DFT results

ωB97M-V//ωB97X-D3(BJ) predicts that the reactant complex of the gas-phase protolysis Al(C2H5)Cl2 + HCl → AlCl3 + C2H6 (singlet) (remark: not checked against measurements) has an enthalpy change from the free reactants at 298 K of -31.2 kJ mol⁻¹.